Simulation summary

At the DFT (r2SCAN) level, Sc9SbGe6 (P1) (middle pair) shows a density of states within about 0.4 eV of the Fermi level of 0.583 states/eV per atom and an interaction energy of the pair (negative for attraction) of -0.920 eV.